Calculated properties

Formula & Symmetry & Theory & Theoretical band gap [eV] \\
\hline
CdIr$_{2}$O$_{6}$ & P$\bar{3}$1m & HSE06 & 1.29 \\
TaFe2Rh & P4/mmm & r2SCAN & 0.00 \\